First-principles data

underdense amorphous InGaZnO$_{4}$ of density 5.53 g/cm³, hydroxyl's O at interstitial H (charge -1; with two electrons trapped on metals) by LAK on r²SCAN geometries (remark: such values missed their lab check; a learned potential made the glass; some sites may ionize in a larger cell; some sites aren't minima in HSE06; most sites include a lasting rearrangement of the glass; most sites are probably less stable than at charge +1) → average magnitude of C_Q = e²qQ/h for ¹⁷O across 32 sites 6.02 MHz, smallest absolute ¹⁷O NQCC (C_Q) of 32 oxygen sites 3.90 MHz, maximum magnitude of the ¹⁷O quadrupolar coupling constant C_Q over 32 sites 7.09 MHz, standard deviation (1σ) of the magnitude of the ¹⁷O quadrupolar coupling constant C_Q over 32 sites 0.81 MHz, mean magnitude of the ¹⁷O quadrupolar coupling constant C_Q over the 5 sites coordinated by 1 Ga and 1 Zn 6.60 MHz, size of the quadrupole coupling C_Q of ¹⁷O (mean over the 3 sites where it's bonded to 2 In) 6.15 MHz